Computed values

Within GGA-PBEsol, BiAuBa₂ [Fm3̄m] is found to have a share of the other modes' expansion at 300 K that stiffening modes cancel, by PBEsol of 0.0 %.

Within GGA-PBEsol, magnesium perchlorate [P2₁/c] is found to have a share of the other modes' expansion at 300 K that stiffening modes cancel, by PBEsol of 0.0 %.